First-principles data

Q: What does RPBE on r2SCAN+rVV10 geometries give for single Fe atom on Se-deficient freestanding monolayer 1T-PtSe2, with a closest pair of Se atoms removed from the top and bottom surfaces (remark: the same calculation in r2SCAN+rVV10 missed its lab check)?
A: The adsorption energy at the most stable site, relative to the isolated atom (positive = bound) is 3.74 eV, the ETS − E_free atom for penetration through the sheet is -3.19 eV, the lowest-energy-site energy with respect to an adatom on the pristine monolayer is -2.10 eV and the ΔETS for passing through the sheet (ref. adatom on pristine sheet) is -1.56 eV.

Q: What does r2SCAN+rVV10 give for a lone Pt atom on free-standing graphene with a six-atom hole made by deleting a single ring (as adsorbed) (remark: this method missed its lab check)?
A: The out-of-plane distance from the center plane of the sheet is 0.00 angstrom.

Q: What does ωB97M-V//ωB97X-D3(BJ) give for the gas-phase dissociation NiCpH⁻ → NiCp⁻ + H (remark: not checked against measurements; the double hybrid and the other functionals disagree; a ground state's spin is unsure)?
A: The dissociation energy (T = 0 K) is 3.42 eV.

Task: estimate the DFT (r2SCAN) result for Ca-doped antipolar orthorhombic Pbca ZrO2 with 3.12% Ca on the cation sites and 1.56% charge-compensating O vacancies on the O sites (Zr31CaO63 SQS supercell, one configuration, matched to the polar phase's (001) plane at -3% biaxial strain, own lowest-energy orientation) (remark: not checked against measurements).
Answer: shortest cell edge in the pseudocubic setting 4.924 angstrom, length of the middle pseudocubic axis 5.129 angstrom and largest pseudocubic lattice parameter 5.325 angstrom

Task: estimate the LAK on r2SCAN geometries result for a Ga atom (bonded to 4 O; 2.42 Å from the defect) at interstitial H (charge -1; as a hydroxyl; nearest metals Ga at 2.4 Å, Ga at 2.5 Å, In at 2.7 Å, Ga at 2.8 Å and In at 3.0 Å) in amorphous In-Ga oxide (In:Ga = 3:1) (remark: such values missed their lab check; a learned potential made the glass; it may ionize in a larger cell; metals trap two of the electrons, and in HSE06 such forms are almost never as stable as charge +1; includes a lasting rearrangement of the glass).
Answer: ⁷¹Ga quadrupole coupling constant (C_Q) 14.6 MHz

Task: estimate the DFT (r2SCAN) result for the Zr_Hf-C_O complex in baddeleyite-type HfO2 (charge +4, at a 3-fold site of O, C1 symmetry, local vibrational mode: the highest of 3, mainly a stretch of O-C) (remark: its lab check passed, but had no case like this).
Answer: ¹²C→¹³C isotope shift of the harmonic frequency for the defect's C atom -30.7 1/cm and Δω_harm (¹⁶O → ¹⁸O at an O site 1.30 Å from the defect C) -22.4 1/cm

Q: What does HSE06+rVV10 on r2SCAN+rVV10 geometries give for single aluminum adatom on suspended monolayer WSe2 (1H polytype) without defects (remark: not checked against measurements)?
A: The out-of-plane migration barrier through the layer from the landing site is 2.27 eV.

Task: estimate the r2SCAN on HSE06 geometries result for the V_O defect in alpha-Al2O3 (spin-1/2 center with charge +1 and roughly C2 symmetry).
Answer: spin population summed over all Al atoms 0.66 electrons and spin population summed over all O atoms 0.34 electrons